- AuZnGe (F$\bar{4}$3m): r2SCAN states at the Fermi level 0.27 per eV per atom
- hexagonal PrRu₃B₂ (praseodymium ruthenium boride) (#191): r2SCAN states at the Fermi level 0.61 per eV per atom
- Ca$_2$Mn$_2$As$_2$N (I4/mmm): r2SCAN states at the Fermi level 0.22 per eV per atom
- Ba$_3$SnAs$_3$ (Pnma): r2SCAN+rVV10 states at the Fermi level 0.068 per eV per atom
- NbNi$_{15}$Sn$_4$ (P4/mmm): r2SCAN states at the Fermi level 0.20 per eV per atom
- La$_2$Pd$_4$Si$_3$P (P4mm): r2SCAN states at the Fermi level 0.43 per eV per atom
- Nb$_2$MnGa$_3$ (R$\bar{3}$m): r2SCAN states at the Fermi level 0.40 per eV per atom
- Ti2TaPd (P4/mmm): r2SCAN states at the Fermi level 0.81 per eV per atom